DFT results

Q: What does rVV10 give for La2OS2 [P4/nmm]?
A: The formation enthalpy is -2.78 eV atom⁻¹.

Q: What does rev-vdW-DF2 give for hexagonal GaAlN2 [P63mc]?
A: The formation enthalpy is -0.83 eV atom⁻¹.

Task: estimate the HSE06 result for tetragonal Lu2NBi [P4/nmm] (remark: doubtful: it includes the strain energy of another functional's geometry).
Answer: formation enthalpy -1.37 eV atom⁻¹

Task: estimate the MS-PBEl result for rhombohedral YNi4Ga2Al [R-3m] (remark: doubtful: it includes the strain energy of another functional's geometry).
Answer: formation enthalpy -0.54 eV atom⁻¹

Task: estimate the r2SCAN result for cubic V6NiSn [Pm-3] (remark: doubtful: it includes the strain energy of another functional's geometry).
Answer: formation enthalpy -0.03 eV atom⁻¹

Q: What does PET-OMat-S (machine-learned potential) give for orthorhombic Ti2Pt3 [Cmcm]?
A: The formation enthalpy is -0.94 eV atom⁻¹.

Q: What does PET-OMat-S (machine-learned potential) give for cubic LaPd3B [Pm-3m]?
A: The formation enthalpy is -0.57 eV atom⁻¹.

Q: What does HSE06 give for WMoRu5Ir [P1] (remark: doubtful: it includes the strain energy of another functional's geometry)?
A: The formation enthalpy is -0.18 eV atom⁻¹.

Q: What does PET-MAD-S 1.6 (machine-learned potential) give for CaB2S4 [I4/m]?
A: The formation enthalpy is -1.06 eV atom⁻¹.

Task: estimate the r2SCAN result for SrSbAsO6 [P-31c].
Answer: formation enthalpy -2.05 eV atom⁻¹

Q: What does PBEsol give for tetragonal La3Mg4Sc [P4/mmm]?
A: The formation enthalpy is -0.06 eV atom⁻¹.

Q: What does SCAN give for rhombohedral BeZn4Se2Te3 [R3m] (remark: doubtful: it includes the strain energy of another functional's geometry)?
A: The formation enthalpy is -0.56 eV atom⁻¹.

Q: What does vdW-DF2 give for orthorhombic Ag2MgCl2Br2 [Cmmm]?
A: The formation enthalpy is -1.22 eV atom⁻¹.

Q: What does PET-OMat-S (machine-learned potential) give for trigonal Zr3S4Te2 [P-3m1] (remark: doubtful: it includes the strain energy of another functional's geometry)?
A: The formation enthalpy is -1.32 eV atom⁻¹.

Task: estimate the r²SCAN-L result for tetragonal Cr3Pt4 [I4/mmm].
Answer: formation enthalpy -0.06 eV atom⁻¹

Task: estimate the vdW-DF result for wurtz-stannite Cu2CdSiSe4 (remark: doubtful: it includes the strain energy of another functional's geometry).
Answer: formation enthalpy -0.30 eV atom⁻¹

Task: estimate the HSE06 result for rhombohedral Mg2CdHg4Te7 [R3m].
Answer: formation enthalpy -0.53 eV atom⁻¹

Task: estimate the r2SCAN result for monoclinic benzonitrile [Pc] (remark: doubtful: it includes the strain energy of another functional's geometry).
Answer: formation enthalpy 0.14 eV atom⁻¹

Task: estimate the SCAN result for tetragonal CaIn2Te4 [I422] (remark: doubtful: it includes the strain energy of another functional's geometry).
Answer: formation enthalpy -0.73 eV atom⁻¹

Task: estimate the vdW-DF3-opt1 result for rhombohedral In4Te2SeS [R3m].
Answer: formation enthalpy -0.39 eV atom⁻¹

Task: estimate the PBEsol result for trigonal In5AlN4P2 [P3m1].
Answer: formation enthalpy -0.08 eV atom⁻¹

Q: What does PET-OMat-S (machine-learned potential) give for Fe3Co2PtNi6 [Pm]?
A: The formation enthalpy is -0.06 eV atom⁻¹.

Task: estimate the MS1 result for tetragonal Ir6SnGe [P42/mcm] (remark: doubtful: it includes the strain energy of another functional's geometry).
Answer: formation enthalpy 0.05 eV atom⁻¹

Task: estimate the SevenNet-l3i5 (machine-learned potential) result for orthorhombic BeCd4Se3Te2 [Imm2].
Answer: formation enthalpy -0.53 eV atom⁻¹

Q: What does SevenNet-0 (machine-learned potential) give for rhombohedral Ga5N2P2Sb [R3m]?
A: The formation enthalpy is -0.09 eV atom⁻¹.

Task: estimate the PBEsol result for tetragonal K2CuAuC4 [P4/mmm].
Answer: formation enthalpy 0.32 eV atom⁻¹

Q: What does PBEsol give for tetragonal Mg3La4Ag [P4/mmm]?
A: The formation enthalpy is -0.13 eV atom⁻¹.

Q: What does rMS-RPBEl give for Bi2Se3O10 [C2/c] (remark: doubtful: it includes the strain energy of another functional's geometry)?
A: The formation enthalpy is -0.76 eV atom⁻¹.

Q: What does PBEsol give for triclinic Cu2ZnSnO4 [P1]?
A: The formation enthalpy is -1.14 eV atom⁻¹.

Task: estimate the HSE06 result for cubic Zr3TiS8 [P-43m].
Answer: formation enthalpy -1.41 eV atom⁻¹

Q: What does r2SCAN give for tetragonal NaBaAgHfS4 [P-42c]?
A: The formation enthalpy is -1.57 eV atom⁻¹.

Task: estimate the r2SCAN result for orthorhombic CoCu4Al7 [Cmm2].
Answer: formation enthalpy -0.10 eV atom⁻¹